Computed values

MoWO5 in I4mm, at 9 GPa
functional: DFT-HSE06
calculated electronic band gap: 0.00 eV

LaLi2 in P6/mmm
functional: DFT-PBEsol
cell volume per atom: 25.7 Å³ per atom